First-principles data

With HSE06, we obtain for a (010) slab of monoclinic Al2FeLiO6 (No. 12) (16.8 Å film) (remark: not the ground state) an electron affinity of 4.68 eV.
Calculations on a 2D form of monoclinic Sn2O3 (No. 12) (1 layer) with LDA yield an electron affinity of 3.69 eV.
Calculations on the (010) surface of Sc2S3 (Fddd) (10.3 Å film) with HISS yield an electron affinity of 3.88 eV.
Calculations on fluorine substituting for oxygen (F_O) in a sheet of NiO2 (1 in 24) with HSE06 (remark: doubtful) yield an electron affinity of 7.13 eV.
With TASK, we obtain for a 2D form of rhombohedral Po3Bi2 (No. 166) (1 layer) an electron affinity of 3.86 eV.
With HSE06+D3, we obtain for a sheet of ZrSn3Se8 (P2/m) (2 layers) an electron affinity of 5.65 eV.
With PBEsol, we obtain for a (010) slab of orthorhombic ZnPb3STe3 (No. 38) (11.8 Å film) an electron affinity of 3.75 eV.
Calculations on a (110) slab of cubic BiIrTh (No. 216) (12.0 Å film) with r²SCAN+SOC yield an electron affinity of 3.52 eV.
With HSE06, we obtain for a (110) slab of monoclinic In2Co3O8 (No. 12) (4.9 Å film) (remark: doubtful) an electron affinity of 5.58 eV.
With r²SCAN+D3(BJ), we obtain for the (001) surface of MgZnSi2O6 (C2/c) (7.4 Å film) an electron affinity of 3.28 eV.
With MS2, we obtain for a (100) slab of orthorhombic ordered In0.2Al0.8P0.4As0.6 (No. 44) (6.0 Å film) an electron affinity of 4.96 eV.
Calculations on a (010) slab of monoclinic Sn2Pb5Se7 (No. 12) (13.4 Å film) with HISS yield an electron affinity of 3.47 eV.
With MS-PBEl, we obtain for a (010) slab of monoclinic TaSrF7 (No. 11) (3.6 Å film) an electron affinity of 2.49 eV.
With TASK, we obtain for a (100) slab of orthorhombic Zn2MgS2Te (No. 44) (10.0 Å film) an electron affinity of 2.35 eV.
With HSE06, we obtain for the (001) surface of CsRb4Br5 (Immm) (12.2 Å film) an electron affinity of 1.34 eV.
With LDA, we obtain for the (010) surface of BiIn3S6 (P21/m) (5.8 Å film) an electron affinity of 5.09 eV.
With PBEsol, we obtain for a (010) slab of orthorhombic CdTlBr3 (No. 62) (6.1 Å film) an electron affinity of 3.44 eV.
Calculations on a (100) slab of tetragonal YBa2O3F (No. 129) (4.3 Å film) with HSE12s yield an electron affinity of 1.01 eV.
Calculations on a sheet of InSb3S6 (P21/m) (2 layers) with HSE06+D3(BJ) (remark: doubtful: the cells may differ in a second way, such as a distortion that only some of them made, so their differences needn't come from the stated change) yield an electron affinity of 4.40 eV.
With mBEEF, we obtain for a (001) slab of tetragonal SnGe2 (No. 141) (18.0 Å film, hydrogen-capped) an electron affinity of 4.53 eV.
With HSE03, we obtain for the (010) surface of HgN2 (C2/m) (8.7 Å film) an electron affinity of 2.98 eV.
Calculations on a (010) slab of monoclinic AgTeI (No. 12) (4.2 Å film) with LDA yield an electron affinity of 5.11 eV.
Calculations on the (110) surface of pyrite-type PbO2 (Pa-3) (7.6 Å film) with r²SCAN yield an electron affinity of 6.84 eV.
With PBEsol, we obtain for a (110) slab of tetragonal Si2C (No. 141) (4.6 Å film) an electron affinity of 5.20 eV.
With r²SCAN, we obtain for a (010) slab of orthorhombic Zn2MgTe3 (No. 36) (11.4 Å film) an electron affinity of 3.18 eV.
With LAK, we obtain for a (11-20) slab of trigonal LiGeBiTe3 (No. 156) (8.5 Å film) an electron affinity of 3.60 eV.
With r²SCAN, we obtain for a (010) slab of monoclinic Hg2MgTe3 (No. 9) (13.7 Å film) an electron affinity of 4.18 eV.
Calculations on a (11-20) slab of trigonal Mg2CaAsSb (No. 156) (6.7 Å film) with LDA yield an electron affinity of 3.93 eV.
Calculations on a (010) slab of monoclinic ordered Sc0.4In0.2Ga0.4N (No. 12) (9.0 Å film) with PBEsol yield an electron affinity of 2.70 eV.
With r²SCAN+rVV10, we obtain for the (100) surface of InGaWO6 (P-421m) (4.7 Å film) an electron affinity of 5.13 eV.
Calculations on a 2D form of trigonal SnHf2S6 (No. 162) (1 layer) with rVV10 yield an electron affinity of 5.99 eV.
With HSE06, we obtain for a (11-20) slab of rhombohedral CuCoO3 (No. 148) (7.2 Å film) (remark: doubtful) an electron affinity of 6.02 eV.